Computed values

formula  space group  case  functional  remark  result
Zr2Ag3  I4/mmm  Nb substituting for Zr, 1 in 10  PBEsol  -  DOS within ~0.4 eV of EF 0.572 states/eV per atom
orthorhombic UVC2  No. 62  -  r²SCAN  doubtful: the average over energy may be far from the value at the Fermi level itself, and can even change the other way  DOS within ~0.4 eV of EF 0.939 states/eV per atom
cubic IrCuAl2  No. 225  -  HSE06  -  DOS within ~0.4 eV of EF 0.317 states/eV per atom
Mn4Rh8AlSi3  Pm-3m  -  PBEsol  -  DOS within ~0.4 eV of EF 0.424 states/eV per atom; spin polarization P close to the Fermi level 7.92 %; largest local magnetic moment (spin contribution) 3.608 Bohr magnetons; magnetocrystalline anisotropy energy (positive for an easy axis) 0.000 meV atom⁻¹; uniaxial magnetocrystalline anisotropy constant Ku (positive for easy axis) 0.000 MJ/m³; atomic orbital magnetic moment (most magnetic element) 0.020 Bohr magnetons
tetragonal CaRuPtSi2  No. 119  Ga_Si defect, on 1 of 10 sublattice sites  HSE06  -  DOS within ~0.4 eV of EF 0.269 states/eV per atom
Fe3Al  Fm-3m  neutral Al-on-Fe antisite (next to 8 Fe), 32-atom cell  PBEsol  -  DOS within ~0.4 eV of EF 1.111 states/eV per atom; spin polarization P close to the Fermi level -21.67 %; M_tot per cell 41.69 Bohr magnetons; largest local magnetic moment (spin contribution) 2.376 Bohr magnetons
cubic V15Ru  No. 221  -  OFR2  -  DOS within ~0.4 eV of EF 1.483 states/eV per atom
PdCu2In  P4/mmm  neutral In vacancy, 32-atom cell  AM05  -  DOS within ~0.4 eV of EF 0.330 states/eV per atom
hexagonal Y2NiGe3  No. 191  -  PBEsol  -  DOS within ~0.4 eV of EF 0.382 states/eV per atom
cubic Sc3GaN  No. 221  neutral V_N defect, 35 atoms/cell  PBEsol  -  DOS within ~0.4 eV of EF 0.552 states/eV per atom
hexagonal ScZn2  No. 191  neutral V_Zn defect, 36 atoms/cell  vdW-DF2  -  DOS within ~0.4 eV of EF 0.774 states/eV per atom
monoclinic Y3Cu2Ga9  No. 12  Al_Ga defect (6-fold site), on 1 of 18 sublattice sites  PBEsol  -  DOS within ~0.4 eV of EF 0.328 states/eV per atom
tetragonal IrPd3In4  No. 123  neutral V_In defect (next to 6 In and 8 Pd), 32 atoms/cell  MS-PBEl  -  DOS within ~0.4 eV of EF 0.367 states/eV per atom
Nb4AsP3  Cm  -  BEEF-vdW  doubtful: the average over energy may be far from the value at the Fermi level itself, and can even change the other way  DOS within ~0.4 eV of EF 0.293 states/eV per atom
tetragonal Sc2TaRh9  No. 123  neutral V_Rh defect (site 4 of 4), 48 atoms/cell  r2SCAN+SOC  -  DOS within ~0.4 eV of EF 0.869 states/eV per atom
orthorhombic SnSi3CGe3  No. 38  -  PBEsol  -  DOS within ~0.4 eV of EF 0.266 states/eV per atom